| Compound | Symmetry | System | Functional | Remark | Result |
|---|---|---|---|---|---|
| TiSi2 | Fddd | C54 structure, axes b < a < c, in tension along [100], other stresses relaxed | r²SCAN | - | transverse strain perpendicular to the loading direction and to [010] at 11.2% tensile strain -0.2 %; transverse strain perpendicular to the loading direction and to [010] at 11.6% tensile strain -0.2 %; transverse strain perpendicular to the loading direction and to [010] at 11.9% tensile strain -0.2 %; transverse strain perpendicular to the loading direction and to [010] at 12.2% tensile strain -0.1 %; transverse strain perpendicular to the loading direction and to [010] at 12.5% tensile strain -0.1 % |
| trigonal SiO$_{2}$ | P3$_{1}$21 | α-quartz structure, in tension along [0001], other stresses relaxed | r²SCAN | past the peak, where the crystal may have given way; past the first instability in r2SCAN | transverse strain along [2-1-10] at 48.8% tensile strain -11.1 % |
| cubic Si | Fd-3m | under a constant hydrostatic pressure of 8 GPa, in tension along [111], other stresses relaxed, stress and strain counted from the hydrostatic state | r²SCAN | - | transverse strain perpendicular to the loading direction and to [1-10] at 1% tensile strain -0.2 %; transverse strain perpendicular to the loading direction and to [1-10] at 2.5% tensile strain -0.6 %; transverse strain perpendicular to the loading direction and to [1-10] at 5% tensile strain -1.0 %; transverse strain perpendicular to the loading direction and to [1-10] at 7.5% tensile strain -1.5 %; transverse strain perpendicular to the loading direction and to [1-10] at 10% tensile strain -1.9 %; transverse strain perpendicular to the loading direction and to [1-10] at 12.5% tensile strain -2.3 % |
| cubic W | Im-3m | in tension along [211], other stresses relaxed | r²SCAN | - | transverse strain along [01-1] at 15% tensile strain -5.4 %; transverse strain along [01-1] at 16.2% tensile strain -6.2 %; transverse strain along [01-1] at 17.5% tensile strain -6.9 %; transverse strain along [01-1] at 18.8% tensile strain -7.8 %; transverse strain along [01-1] at 20% tensile strain -9.2 % |
| cubic AlNi | Pm-3m | under a constant hydrostatic pressure of 4 GPa, in tension along [100], other stresses relaxed, stress and strain counted from the hydrostatic state | r²SCAN | past the first instability in r2SCAN | transverse strain along [010] at 70% tensile strain -12.3 % |
| hexagonal GaN | P6$_{3}$mc | wurtzite structure, under a constant hydrostatic pressure of 8 GPa, in tension along [0001], other stresses relaxed, stress and strain counted from the hydrostatic state | r²SCAN | - | transverse strain along [2-1-10] at 15% tensile strain -1.8 %; transverse strain along [2-1-10] at 15.8% tensile strain -1.7 %; transverse strain along [2-1-10] at 17.5% tensile strain -1.7 %; transverse strain along [2-1-10] at 20% tensile strain -1.3 % |
| MgO | Fm-3m | in tension along [110], other stresses relaxed | r²SCAN | past the first instability in r2SCAN | transverse strain along [001] at 17.5% tensile strain -4.9 %; transverse strain along [001] at 20% tensile strain -5.5 %; transverse strain along [001] at 22.5% tensile strain -6.0 %; transverse strain along [001] at 25% tensile strain -6.6 %; transverse strain along [001] at 27.5% tensile strain -7.1 %; transverse strain along [001] at 30% tensile strain -7.6 % |
| AlN | P6$_{3}$mc | ordered substitutional alloy with Be occupying 1/8 of the Al sites, wurtzite structure, neutral Al7BeN8 cell of symmetry P3m1, in tension along [0001], other stresses relaxed | r²SCAN | - | transverse strain perpendicular to the loading direction and to [2-1-10] at 11.2% tensile strain -1.9 % |